Simulation summary

HSE06 predicts that monoclinic Ca4H6BrCl [C2/m] has a calculated band gap E_g of 2.61 eV. r2SCAN gives rhombohedral Ca4MgSe5 [R-3m] a hole conductivity effective mass (directional harmonic mean) of 0.485 m0. PBE0 gives B4P3Sb [Amm2] (+1.5% uniaxial strain along [100], other dimensions held) a calculated band gap E_g of 1.94 eV. HSE06 gives orthorhombic CdPbGeO4 [Pmc2_1] (-0.8% (100) biaxial strain) (remark: doubtful) a calculated band gap E_g of 0.35 eV.